We ran r2SCAN on Hg2 Mg1 Te3 in No. 164 and found that its mean density of states in a window of roughly ±0.2 eV centred on E_F is 0.518 states/eV per atom. We ran r2SCAN on Mo1 Ta1 W5 in No. 42 and found that its mean density of states in a window of roughly ±0.2 eV centred on E_F is 0.382 states/eV per atom. When Al1 Hf3 P1 in No. 63 is calculated with r2SCAN+SOC, the mean density of states in a window of roughly ±0.2 eV centred on E_F is 0.629 states/eV per atom. We ran GFN1-xTB (tight binding) on Ge3Si2C in P3m1 (+1.5% shear strain between [11-20] and [0001]) and found that its mean density of states in a window of roughly ±0.2 eV centred on E_F is 0.064 states/eV per atom, its ΔE vs. the undeformed cell is 0.338 meV per atom and its tangential stress is 0.371 GPa. When Cu2 Li1 Y2 in No. 127 is calculated with HISS (remark: doubtful), the mean density of states in a window of roughly ±0.2 eV centred on E_F is 0.732 states/eV per atom. When B2 AgCd ((001) biaxial strain, ε = +1.5%) is calculated with WC, the mean density of states in a window of roughly ±0.2 eV centred on E_F is 0.253 states/eV per atom, the average Fermi velocity is 15.17 10⁵ m/s and the mean in-plane normal stress in the tension-positive convention is 0.085 GPa. We ran AM05 on As3 In4 N1 in No. 25 and found that its mean density of states in a window of roughly ±0.2 eV centred on E_F is 0.041 states/eV per atom. When N3 Zr4 in No. 65 ((001) biaxial strain, ε = +1.2%) is calculated with PBEsol, the mean density of states in a window of roughly ±0.2 eV centred on E_F is 0.415 states/eV per atom, the ΔE vs. the undeformed cell is 4.768 meV per atom and the mean in-plane normal stress in the tension-positive convention is 4.834 GPa.